Calculations on a Sn-for-As substitution (9-fold site) in As4Rh6Sr (P-6m2) (sublattice concentration 1/12) with r²SCAN yield a density of states within about 0.4 eV of the Fermi energy of 0.471 states/eV per atom. Calculations on a neutral N vacancy defect in AlAsN2Ti4 (P-6m2) (32-atom supercell, referenced to the pure elements) with SG4 (remark: doubtful: it includes the strain energy of another functional's geometry) yield a formation energy E_f of 4.49 eV. Calculations on Nb6PdW (I4/mmm) with r²SCAN yield a density of states within about 0.2 eV of the Fermi energy of 0.723 states/eV per atom. Calculations on a neutral Pt vacancy (13-fold site) in Ba3Pt7B2 (C2/m) (36-atom cell, from the pure elements) with r²SCAN yield a formation energy E_f of 1.90 eV. Calculations on neutral antisite vanadium on the Pt sublattice (next to 3 Pd, 8 Pt and 1 V) in Pd2Pt4V (C2/m) (28-atom supercell, referenced to the pure elements) with r²SCAN yield a formation energy E_f of -1.15 eV. With DFT-LDA, we obtain for Na2MoCl4F2 (C2/m) a net magnetization of 0.22 μB/atom. Calculations on a B-for-C substitution in CNNb2 (P63/mmc) (sublattice concentration 1/8) with r2SCAN+SOC yield a density of states within about 0.4 eV of the Fermi energy of 0.366 states/eV per atom. Calculations on AuHoPb (F-43m) with HSE12s yield a calculated bandgap of 0.00 eV.